DFT results

TaPt in P4/mmm | DFT-LDA | DOS within ~0.2 eV of EF: 0.547 states/eV per atom | mean Fermi velocity ⟨vF⟩: 6.435 10⁵ m/s | VRH shear modulus G: 136.2 GPa | polycrystalline Young's modulus (Hill): 353.0 GPa | elastic stiffness coefficient c11: 528.7 GPa | elastic stiffness coefficient c12: 114.1 GPa
tetragonal Ti₂ZnGe in No. 139 | HSE06 hybrid DFT | DOS within ~0.2 eV of EF: 0.457 states/eV per atom | mean Fermi velocity ⟨vF⟩: 5.015 10⁵ m/s | VRH shear modulus G: 76.34 GPa | polycrystalline Young's modulus (Hill): 191.8 GPa | elastic stiffness coefficient c11: 196.6 GPa | elastic stiffness coefficient c12: 108.8 GPa
cubic Sc₂AgSn in No. 225 | HSE06 hybrid DFT | DOS within ~0.2 eV of EF: 0.672 states/eV per atom | mean Fermi velocity ⟨vF⟩: 3.062 10⁵ m/s
tetragonal BaRuAs in No. 129, -2% (001) biaxial strain | OFR2 | DOS within ~0.2 eV of EF: 0.697 states/eV per atom | total energy per atom referenced to zero strain: 8.463 meV/atom | mean in-plane normal stress in the tension-positive convention: -2.277 GPa